Simulation summary

| Crystal | Space group | Case | Method | Remark | Result |
|---|---|---|---|---|---|
| Tb2SiCl2 | P-3m1 | B on Si's site | r²SCAN+rVV10 with HSE06 band edges | 4f levels left out | (0/-) level relative to the valence band maximum 0.03 eV; (0/-) level's depth below the conduction band minimum 0.16 eV |
| MgBe2S3 | Cc | - | r2SCAN | - | Be–S nearest-neighbor distance 2.10 angstrom; Mg–S nearest-neighbor distance 2.40 angstrom |
| monoclinic GaTe | C2/m | - | r²SCAN+rVV10 with HSE06 band edges | - | p-type pinning level above the valence band edge -0.96 eV; n-type Fermi-level limit below the conduction band edge 0.05 eV |
| Au1 Ca5 Pd2 | I4/mcm | (110) face, Pd-terminated, with 2 Ca beneath | r2SCAN | - | electron work function 3.03 eV |